{"compound": "hydroxylated rutile SnO2(110) at terminal and bridging OH coverages of 4.7 and 4.7 per nm²", "system": "reaction O-H* + (O)2Sn(NMe2)2* → (O)3Sn(NMe2)* + HNMe2 (later ligand exchange; following O-H* + Sn(NMe2)4 → O-Sn(NMe2)3* + HNMe2 and then O-H* + O-Sn(NMe2)3* → (O)2Sn(NMe2)2* + HNMe2; the grafted Sn is bonded to two O of the surface), cell cross-section 1.29 nm² parallel to the surface", "method": "r2SCAN+rVV10", "remark": "not checked against measurements; sensitive to the slab's thickness; the proton has already passed before the step; the starting fragment isn't quite the equation's", "energy change of reaction, final state = separated products [eV]": 1.99, "overall reaction energy to separated products, best site found [eV]": 1.06}
{"compound": "step *Ru(acac)3 → *Ru(CH3C(O)CHC(CH2)O)(acac)2 + *H on the (0001) facet of ruthenium", "system": "acac: acetylacetonate", "method": "r2SCAN+rVV10//rev-vdW-DF2", "remark": "this method puts whole depositions too far uphill; an adsorbed state has a lower form, perhaps behind a barrier; close to its periodic image, so may depend on the cell's size", "ΔE of reaction with adsorbates at infinite separation [eV]": -2.33}